According to DFT (r2SCAN), a neutral oxygen monovacancy (V<sub>O</sub>) in ordered Mg<sub>0.125</sub>Zn<sub>0.875</sub>O [Cm] (O-rich growth, Wyckoff site 4b at x = 0.44, y = 0.25, z = 0.5) has a ΔE<sub>f</sub> without atomic relaxation of 4.52 eV and a total moment difference (final − initial) of 0.0 Bohr magnetons.